First-principles data

We ran DFT (r2SCAN) on Mg on Cu's site at the coherent twin boundary on (111) in Cu (space group Fm-3m) (remark: this method missed its lab check) and found that its change in the fault energy per 1% of sites (estimated for a dilute random solution) is -1.1 mJ/m².